First-principles data

formula	system	functional	remark	work function shift relative to the uncoated surface [eV]
clean molybdenum (110) surface	ordered monolayer of the carboxylic acid C9H18O2 (R-COOH → RCOO* + ½ H2, R = octyl), 4.09 molecules per nm², 2 per cell	r²SCAN+rVV10 on rev-vdW-DF2 geometries	this kind of calculation missed its lab check; such changes were mostly too negative; a carboxylate has bent over, and binds through its carbon too	-0.85